First-principles data

formula	space group	case	theory	remark	result
ZnSiO3	No. 12	-	rigid-ion Morse (force field)	without LO-TO splitting	highest Γ-point phonon frequency 932 cm-1
CdAgCu2	No. 123	-	PET-OMAD-S (machine-learned potential)	-	lowest Γ-point phonon frequency excluding acoustic modes (imaginary reported as negative) 94.62 cm-1
SiSSe	No. 156	at the lattice parameters of GeSSe	PET-OMat-S+D3(BJ) (machine-learned potential)	-	lowest Γ-point phonon frequency excluding acoustic modes (imaginary reported as negative) 166.4 cm-1
RbNaSeO4	No. 164	-	HSE06@PBE	-	calculated min. direct gap 5.617 eV
AgCu5Sn2	No. 6	-	LDA	-	cell length a 4.828 Å; b-axis lattice constant 4.282 Å; length of lattice vector c 5.479 Å; D_calc 9.721 g/cm^3; average distance from each atom to its closest neighbor 2.598 Å; β angle of the conventional unit cell 91.09 degrees
Ta3VO8	No. 10	-1% isotropic strain within the (001) plane	PBE	doubtful	E(ε) − E(0) 1.818 meV atom⁻¹
ordered NaSbTe0.5Se1.5	No. 6	-1% isotropic strain within the (001) plane	PBEsol	-	E(ε) − E(0) 1.449 meV atom⁻¹; mean in-plane stress σ∥ (positive = tensile) -0.784 GPa
ordered Mg0.25Zn0.75Se0.5Te0.5	No. 156	-	LDA	-	average electron effective mass 0.12 m₀
Ni12HgAl3	No. 123	-	LDA	-	calculated band-gap energy 0.0 eV
BAl3P2As2	No. 156	-	r²SCAN+D3(BJ)	-	K0 93 GPa
NiNbO4	No. 13	at the lattice parameters of FeNbO4	HSE06	-	max. atomic spin moment ms 0.989 Bohr magnetons
ordered AlSb0.25P0.75	No. 215	-	PBEsol	-	cell length a 5.635 Å; D_calc 2.993 g/cm^3; average distance from each atom to its closest neighbor 2.421 Å
Li4BaMgSi2	No. 25	-2.4% isotropic strain within the (100) plane	LDA	-	E(ε) − E(0) 5.423 meV atom⁻¹; mean in-plane stress σ∥ (positive = tensile) -1.944 GPa
ordered VTa0.5Nb0.5C2	No. 12	-	revPBE	-	DOS within ~0.2 eV of EF 0.424 states/eV per atom
BaPbSr2Hf4O12	I4/mmm	+0.5% biaxial strain in the (001) plane	r2SCAN	-	E(ε) − E(0) 0.779 meV atom⁻¹; mean in-plane stress σ∥ (positive = tensile) 1.996 GPa
ordered Si1.5Ge0.5C	No. 156	external pressure of 5 GPa	PBEsol	-	DOS within ~0.4 eV of EF 0.166 states/eV per atom